{"formula": "Cu2GeS3", "sg": "#44", "case": "(010) surface plane, 5.5 Å film", "xc": "HSE06", "E_vac − E_CBM [eV]": 4.60}